## BiCuO2 in Immm
HSE06 results
ε_inf: 5.51
refr. index: 2.35
birefringence δ: 0.282
below-gap reflectance: 0.162
electronic polarisability: 9.45 Å³ per formula unit